First-principles data

| formula | space group | functional | remark | formation energy per atom [eV/atom] |
|---|---|---|---|---|
| TiWN | P4/nmm | DFT (LDA) | doubtful: it includes the strain energy of another functional's geometry | -0.69 |